Crystal, Symmetry, System, Method, Remark, Result
Sc2GaAlO6, R3, "neutral oxygen vacancy defect (Vac_O) (site 2 of 2), 40-atom simulation cell, with respect to the elemental phases", r2SCAN+rVV10, -, E_form 6.70 eV
In3GaSe4, P3m1, -, PBE+D3(BJ), -, a-axis length 3.954 Å; c-axis lattice parameter 16.55 Å; crystal density 5.409 g/cm3; nearest-neighbor distance averaged over all atoms 2.612 Å; mean Ga–neighbor distance (4 nearest neighbors) 2.558 Å
GaAlAs2, P3m1, "(11-20) surface plane, d_slab = 4.0 Å", PBE+D3, -, conduction band minimum below the vacuum level 3.55 eV
MnFe2Co6Si3, I4/mmm, "neutral cobalt vacancy defect (Vac_Co) (next to 4 Fe and 4 Si), 24-atom simulation cell, with respect to the elemental phases", PET-OMat-S (machine-learned potential), -, E_form 0.96 eV
Hf3Zr, Pmm2, -, DFT-PBE, -, density of states N(E) averaged over approximately EF ± 0.4 eV 0.883 states/eV per atom
WMo2S6, -, "neutral tungsten-on-molybdenum antisite (W_Mo) in a sheet, 36-atom host supercell", DFT (LDA), -, conduction band minimum below the vacuum level 4.39 eV
Bi2SSeTe, R3m, "nanosheet, 1-layer", PBE+D3, doubtful: it includes the strain energy of another functional's geometry, E_f -0.24 eV/atom
Nb2WCN2, P3m1, "sulfur incorporated on the nitrogen sublattice (S_N) (next to 6 Nb), 1-in-8 replacement", DFT-PBE, doubtful: it includes the strain energy of another functional's geometry, energy of substitution 1.92 eV
YInGaAlN4, Cm, -, DFT-PBE, -, conduction-band effective mass 0.19 m_e
Ag4BrI3, P3m1, "selenium incorporated on the iodine sublattice (Se_I) (site 1 of 3), 1-in-12 replacement", DFT-PBEsol, "doubtful: the moment doesn't fit the electron count, so bands are partly filled on this k-mesh", theoretical largest gap near EF 0.847 eV; theoretical ε(lowest unoccupied) − ε(highest occupied) 0.000 eV
InAlS3, R3c, -, DFT-PBE, -, conduction-band effective mass 0.13 m_e
Be2Al3GaO8, Pm, "neutral aluminum vacancy defect (Vac_Al) (site 1 of 3), 42-atom simulation cell, with respect to the elemental phases", DFT-PBEsol, doubtful: it includes the strain energy of another functional's geometry, E_form 12.32 eV